Calculated properties

compound & symmetry & case & theory & remark & result \\
\hline
CdMgK$_2$Sb$_2$ & #115 & - & DFT-PBEsol & - & lowest Γ-point phonon frequency excluding acoustic modes (imaginary reported as negative) 54.52 cm-1; directionally averaged lattice thermal conductivity κ$_L$ at room temperature 1.904 W/m-K; in-plane (⊥ c) lattice thermal conductivity at room temperature 2.407 W/m-K; c-axis κ$_{lat}$ at room temperature 0.897 W/m-K; κ$_l$,avg (300 K, no isotope scattering) 1.921 W/m-K \\
GaHf$_2$Sb$_3$ & #115 & 6 GPa & PET-MAD-S 1.6 (machine-learned potential) & - & lowest Γ-point phonon frequency excluding acoustic modes (imaginary reported as negative) 74.86 cm-1 \\
SrV$_2$O$_6$ (strontium metavanadate) & #12 & biaxially strained by +0.8% in the (010) plane & DFT-PBEsol & - & lowest Γ-point phonon frequency excluding acoustic modes (imaginary reported as negative) 87.38 cm-1; relative permittivity ε$_r$ (electronic contribution, averaged over directions) 4.984; static refractive index n(0) averaged over directions 2.232 \\
CuAu-type In$_{0.5}$Ga$_{0.5}$As & - & +1% axial strain in the [001] direction & DFT-r2SCAN & doubtful: the differences between the cells may be largely numerical noise or rounding & lowest Γ-point phonon frequency excluding acoustic modes (imaginary reported as negative) 69.39 cm-1 \\
Cs2LiAuF6 & I4/mmm & +4.5% shear strain between [110] and [001] & DFT-r2SCAN & - & lowest Γ-point phonon frequency excluding acoustic modes (imaginary reported as negative) 54.99 cm-1; relative permittivity ε$_r$ (electronic contribution, averaged over directions) 2.572; static refractive index n(0) averaged over directions 1.604 \\
ZnPtNb & #63 & - & MACE-MPA-0 (machine-learned potential) & doubtful: it relaxed to a cell whose proportions differ from the given one's by over 8% & lowest Γ-point phonon frequency excluding acoustic modes (imaginary reported as negative) 68.15 cm-1 \\
Al$_8$Ta$_3$Y & #160 & - & MACE-MPA-0 (machine-learned potential) & - & lowest Γ-point phonon frequency excluding acoustic modes (imaginary reported as negative) 37.07 cm-1 \\
ZnLiCsF$_6$ & #149 & - & DFT-PBEsol & - & lowest Γ-point phonon frequency excluding acoustic modes (imaginary reported as negative) 61.24 cm-1 \\
Al$_2$Cu$_2$Ti & #139 & - & DFT-r2SCAN & - & lowest Γ-point phonon frequency excluding acoustic modes (imaginary reported as negative) 128.8 cm-1 \\
Hg$_2$MgTe$_3$ & #44 & 4 GPa & DFT-PBEsol & - & lowest Γ-point phonon frequency excluding acoustic modes (imaginary reported as negative) 13.80 cm-1 \\
Bi$_2$CdCaCs$_2$ & #115 & - & DFT-PBEsol & - & lowest Γ-point phonon frequency excluding acoustic modes (imaginary reported as negative) 41.71 cm-1; directionally averaged lattice thermal conductivity κ$_L$ at room temperature 1.023 W/m-K; in-plane (⊥ c) lattice thermal conductivity at room temperature 1.273 W/m-K; c-axis κ$_{lat}$ at room temperature 0.524 W/m-K; κ$_l$,avg (300 K, no isotope scattering) 1.028 W/m-K \\
AlInCaGe$_2$ & #156 & - & DFT-r2SCAN & - & lowest Γ-point phonon frequency excluding acoustic modes (imaginary reported as negative) 68.88 cm-1 \\
AgNa$_2$As & #63 & - & DFT-PBEsol & - & lowest Γ-point phonon frequency excluding acoustic modes (imaginary reported as negative) 62.61 cm-1; directionally averaged lattice thermal conductivity κ$_L$ at room temperature 1.412 W/m-K; κ$_l$,avg (300 K, no isotope scattering) 1.414 W/m-K \\
ZnCdCs$_2$F$_6$ & #225 & - & PBEsol+U & - & lowest Γ-point phonon frequency excluding acoustic modes (imaginary reported as negative) 79.07 cm-1 \\
CaZnSn & P63mc & at 0.5 GPa & DFT-r2SCAN & - & lowest Γ-point phonon frequency excluding acoustic modes (imaginary reported as negative) 91.24 cm-1 \\
CdZnZrSc & #139 & - & DFT-r2SCAN & - & lowest Γ-point phonon frequency excluding acoustic modes (imaginary reported as negative) 82.97 cm-1 \\
VCu$_2$S$_4$ & #111 & biaxially strained by +0.8% in the (001) plane & r²SCAN+D3(BJ) & - & lowest Γ-point phonon frequency excluding acoustic modes (imaginary reported as negative) 82.40 cm-1 \\
TlRbCs$_2$F$_4$ & #10 & - & HSE12s & - & lowest Γ-point phonon frequency excluding acoustic modes (imaginary reported as negative) -37.73 cm-1 \\
Cr$_2$La$_2$O$_3$Se$_2$ & #139 & - & DFT-r2SCAN & not the ground state & lowest Γ-point phonon frequency excluding acoustic modes (imaginary reported as negative) 62.62 cm-1 \\
SnHgMg$_2$ & #225 & - & BLYP & - & lowest Γ-point phonon frequency excluding acoustic modes (imaginary reported as negative) 44.16 cm-1 \\
BNbO4 & F-43m & - & r²SCAN+D3(BJ) & - & lowest Γ-point phonon frequency excluding acoustic modes (imaginary reported as negative) -47.58 cm-1; relative permittivity ε$_r$ (electronic contribution, averaged over directions) 2.696; static refractive index n(0) averaged over directions 1.642; signed birefringence (n$_ε$ − n$_ω$) 0.000 \\
GeSi$_5$ & #119 & -1% axial strain in the [110] direction & DFT-PBEsol & - & lowest Γ-point phonon frequency excluding acoustic modes (imaginary reported as negative) 105.6 cm-1; directionally averaged lattice thermal conductivity κ$_L$ at room temperature 54.55 W/m-K; in-plane (⊥ c) lattice thermal conductivity at room temperature 59.97 W/m-K; κ$_l$,avg (300 K, no isotope scattering) 59.53 W/m-K \\
austenite GaNiMn$_2$ & - & - & HSEsol & - & lowest Γ-point phonon frequency excluding acoustic modes (imaginary reported as negative) 147.5 cm-1 \\
Y4SiSeS2 & P2/m & - & DFT-PBEsol & - & lowest Γ-point phonon frequency excluding acoustic modes (imaginary reported as negative) 99.44 cm-1; λ 0.316; electron mean free path at room temperature 8.870 nm \\